When C6H10F6N2Si [#13] is calculated with r2SCAN+rVV10, the electron band mass is 2.36 m_e.

When P [R-3m] is calculated with SG4, the electron band mass is 0.45 m_e. Experimentally, P (black phosphorus, Cmce) has an electron mass of 0.12 m_e (single crystal, cyclotron mass, field perpendicular to bc plane, 10.4 meV, cyclotron resonance).

We ran GGA-PBEsol on BiSc2SbO8 [#65] and found that its electron band mass is 0.27 m_e.

When Na2SiAsP [#46] is calculated with PBEsol+D3, the electron band mass is 0.58 m_e.

We ran non-SCC DFTB+LJ (tight binding) on C22H14N2 [#14] (at p = 2 GPa) (remark: doubtful) and found that its electron band mass is 6.68 m_e.

We ran HSE06 hybrid DFT on GaB4As3PSb [#1] (at p = 12 GPa) (remark: doubtful) and found that its electron band mass is 0.29 m_e.

We ran TASK on CuAlTe2 (copper aluminum ditelluride) [#40] and found that its electron band mass is 0.24 m_e.

We ran rVV10 on monoclinic benzene (C6H6) (-3% (001) biaxial strain) and found that its electron band mass is 1.52 m_e.